Al4Sn3Ta3S20 [P1]
functional: DFT (r2SCAN)
bulk modulus: 29 GPa

BeZrN2 [P3m1]
functional: HSEsol
theoretical band gap: 3.0 eV

PbBi5O7(NO3)4F [P1]
functional: hybrid DFT (HSE06)
theoretical least direct gap: 2.75 eV
theoretical band gap with spin-orbit coupling: 2.31 eV

SrZr2NbTe2 [P4/mmm]
functional: r2SCAN+rVV10
energy of formation: -0.8 eV per atom

OsIr [P4/mmm]
functional: DFT (r2SCAN)
density: 22.52 g/cm³
energy above competing phases: 64 meV/atom
cohesive energy: 7.57 eV/atom
states at Fermi level: 0.76 per eV per atom

Y2Cu2O3HSeS [R-3m]
functional: r2SCAN+D4
energy of formation: -2.1 eV per atom

Hg3Ga2S6 [C2]
functional: DFT (r2SCAN)
electronic permittivity by r2SCAN: 6.85

InAl3P4 [Pmn2_1]
functional: DD-RSH-CAM with spin-orbit coupling
theoretical band gap: 2.6 eV

V4SiC3(20-21) slab [P6_3/mmc]
functional: DFT (r2SCAN)
surface energy: 2.1 J/m²

K2PbHgS4 [I-42m], compare: mixture
functional: DFT-PBEsol
volume in PBEsol: 25.47 Å³ per atom
formation energy in PBEsol: -0.600 eV per atom

InNb6Te3Se5(10-10) slab [P-6]
functional: DFT (r2SCAN)
adsorption energy of H by r2SCAN: -1.11 eV
adsorption energy of N by r2SCAN: -1.99 eV
adsorption energy of H less that of N by r2SCAN: 0.89 eV

Bi2CrV2WO14 [P-1]
functional: r2SCAN+rVV10
density: 6.44 g/cm³
energy above competing phases: 61 meV/atom
cohesive energy: 5.40 eV/atom